Calculated properties

| Compound | Symmetry | Case | Theory | Remark | Result |
|---|---|---|---|---|---|
| Rh2CoAs | I4/mmm | - | HSE | - | V/N 13.4 Å³ per atom |
| orthorhombic B4P3As | Amm2 | lattice parameters set to B4P3Sb values | GFN1-xTB (tight binding) | - | shear modulus (VRH average) 119.8 GPa; polycrystalline Young's modulus (Hill) 268.2 GPa; polycrystalline Poisson's ratio ν (Hill average) 0.120; polycrystalline longitudinal elastic wave velocity vl 9.105 km/s; polycrystalline shear wave velocity 5.985 km/s |
| trigonal In2TiF6 | P-3m1 | - | rSCAN | doubtful: it includes the strain energy of another functional's geometry | E_f -2.86 eV per atom |
| tetragonal Pt4Cu2InGa | I4/mmm | - | HSE | doubtful: it includes the strain energy of another functional's geometry | E_f -0.56 eV per atom |